Calculated properties

We ran DFT-LDA on Y2Hf2O7 (010) [C2/m] (d_slab = 4.7 Å) and found that its electron affinity is 1.9 eV.
When InAlPAs [P3m1] is calculated with GFN1-xTB (tight binding), the volume is 24 Å³ per atom.